Crystal, Space group, Case, Theory, Remark, Result, observed
Al₂GaInN₄, I-4, -1.2% uniaxial strain along [100], DFT-LDA, -, c-axis length 9.022 angstrom; D_calc 5.339 g/cm^3; average nearest-neighbor distance ⟨dNN⟩ 1.916 angstrom; shortest In nearest-neighbour distance 2.111 angstrom; longest center-to-vertex distance in the In coordination polyhedron 2.111 angstrom; mean lateral strain ε_lat 0.451 %, -
Pt₃CoGeSi₃, Pm, -, PET-OMat-S (machine-learned potential), -, GH 67.85 GPa; polycrystalline Young's modulus (Hill) 179.8 GPa; νH 0.325; longitudinal sound speed in the polycrystalline material 4.821 km s⁻¹; polycrystalline shear wave velocity 2.454 km s⁻¹; ΘD (elastic) 333.8 K, -
alpha-lithium hexahydroaluminate, -, +2% uniaxial strain along [0001], AM05, -, mh* (harmonic average over directions) 0.988 m0, -
HgCo₂Y₂, P4/mbm, -, DFT (PBE), -, largest single-site spin moment (m_max) 0.860 μ_B, -
zinc blende cadmium(II) telluride, -, -, DFT (PBE), doubtful, total (electronic + ionic) dielectric constant 13.2, "static permittivity 10.36 (zincblende, 300 K)"
NbWTaSi6, I4mm, -, DFT (PBE), -, D_calc 8.033 g/cm^3; average nearest-neighbor distance ⟨dNN⟩ 2.655 angstrom; a 3.261 angstrom; c-axis length 24.35 angstrom; avg. NN distance at the Ta site (10 neighbors) 2.698 angstrom, -
Al₂Cu₃Ag₃, R-3m, -1.2% biaxial strain in the (0001) plane, DFT (PBEsol), -, strain energy 3.318 meV per atom; avg. in-plane stress (+ = tension) -3.122 GPa, -
AlGaIn₂Sc₄N₈, Cm, +1.5% uniaxial strain along [010], MACE-MPA-0+D3(BJ) (machine-learned potential), -, mean atomic volume 11.1 Å^3/atom, -
TiZrSi₂, Pmc2₁, -, PBEsol+SOC, -, mean density of states in a window of roughly ±0.2 eV centred on EF 0.291 states/eV per atom, -
AuCoMg₄Li₂, R-3m, -, DFT (PBE), -, mean density of states in a window of roughly ±0.2 eV centred on EF 0.529 states/eV per atom, -
LaScO₃, R3c, -, SevenNet-0 (machine-learned potential), -, formation energy -3.56 eV atom⁻¹, -
Zn₂Pb₄SeTe₅, Pm, -1.6% biaxial strain in the (010) plane, DFT (PBE), doubtful, effective mass of electrons 0.38 m0, -